First-principles data

[r2SCAN+rVV10 on rescaled rev-vdW-DF2 geometries] Ni-terminated δ-Ni2Si(100) with W substituted for one Ni atom 0.7 Å below the surface, axes b < a < c (remark: the same calculation in rev-vdW-DF2 missed its lab check on pure metals): segregation energy (from the like site 3.8 Å deep, negative if this site is favored) = 0.34 eV
[r²SCAN] Cu (space group #225), Hf substituting for Cu at the unstable stacking fault for 1/2[1-10] slip on (110) (remark: not checked against measurements; the reference site may not be converged): segregation energy (on the site nearest the fault plane, negative if bound) = -0.244 eV, segregation energy (on the lowest site near the fault, negative if bound) = -0.255 eV